Calculations on monoclinic Sn₂RhCa₈ (space group C2/m) with r²SCAN yield an unscreened intraband plasma energy of 1.77 eV, a lowest principal unscreened plasma frequency of 1.21 eV, a lowest plasmon energy ħω_pl of 10.56 eV, a solar absorptivity of the opaque material of 51 %, a VLT (10 nm film) of 30 % and an energy width ΔE of the hyperbolic window of 0.01 eV. With r²SCAN, we obtain for hexagonal RuTa₃Hf₂ (space group P6₃/mmc) a calculated electronic band gap Eg with SOC included of 0.00 eV. With HSE, we obtain for monoclinic LaTeO₄Cl (space group C2/m) a calculated smallest valence-to-conduction band separation at the same k-point of 3.74 eV, a calculated electronic band gap Eg with SOC included of 3.74 eV and a calculated smallest same-k valence-to-conduction gap with SOC of 3.74 eV. Calculations on rhombohedral NpY₃Na₃Te₈ (space group R3̄m) with r²SCAN+rVV10 yield a convex hull distance ΔE_hull of 41 meV atom⁻¹, an E_coh of 4.22 eV per atom, a D_calc of 5.35 g/cm^3 and a ΔHf (incl. SOC) of -1.453 eV per atom. With r²SCAN, we obtain for tetragonal In₁₄ZnMg (space group P4/mmm) a nearest-neighbour Zn–In distance of 3.20 Å, an In–In nearest-neighbor distance of 3.22 Å and a nearest-neighbour Mg–In distance of 3.24 Å. Calculations on K2BaSn2S4 (space group C2/m) with r²SCAN+rVV10 yield a calculated smallest same-k valence-to-conduction gap with SOC of 1.08 eV. With HSE, we obtain for cubic Cu₃SrO₄ (space group Pm3̄n) a magnitude of the largest Cu magnetic moment within atomic spheres of 0.67 Bohr magnetons. With r²SCAN, we obtain for tetragonal Zn₂Ir₅SiB₂ (space group P4/mbm) a plasma frequency ωp of 3.74 eV, an RMS Fermi velocity of 7.29 ×10⁵ m/s, a λ × ρ0 of 27.2 ×10⁻¹⁶ Ω m², a lowest Drude plasma frequency of 3.08 eV, a largest principal plasma frequency of 4.80 eV and a resistivity × MFP along the best axis of 17.6 ×10⁻¹⁶ Ω m². With r²SCAN, we obtain for tetragonal Pd₂Rh₅Ru (space group I4/mmm) a size of the Pd NMR quadrupolar coupling CQ of 27.1 MHz and a highest NQR transition frequency for Pd of 8.13 MHz. Calculations on monoclinic CuC₁₀N₃H₉Cl₂ (space group C2) with r²SCAN+rVV10 yield a VB effective density of states at room temperature of 7.5e+20 cm⁻³, an energy separation to the next valence band of the same spin of 0.31 eV and an energy separation between the spin-up and spin-down valence-band maxima of 0.02 eV. Calculations on monoclinic ZnTlCsBr₄ (space group P2₁/m) with r²SCAN + SOC yield an electronic band gap at the r2SCAN+SOC level of 3.60 eV. Calculations on monoclinic CrGaNa₂O₄ (space group P2/m) with r²SCAN+U yield a formation energy from the elements of -2.19 eV per atom. Calculations on orthorhombic AlTiSc₄ (space group Cmmm) with r²SCAN yield a maximum spin moment within an atomic sphere of 1.28 Bohr magnetons. Calculations on Ca5Al2Ge2N8 (space group Pbcn) with r²SCAN yield an energy separation between the two highest valence bands of 0.00 eV. With r²SCAN, we obtain for hexagonal GaTi₄PN₂ (space group P6̄m2) an unscreened intraband plasma energy of 2.82 eV, a lowest plasmon energy ħω_pl of 16.60 eV, a solar absorptivity of the opaque material of 43 %, a VLT (10 nm film) of 19 %, an energy width ΔE of the hyperbolic window of 0.00 eV and a mean imaginary dielectric constant ε₂ due to interband transitions at wavelengths of 800 to 2500 nm of 41. With HSE, we obtain for monoclinic Hf₃O₃N₂ (space group Cm) a calculated energy band gap of 4.55 eV.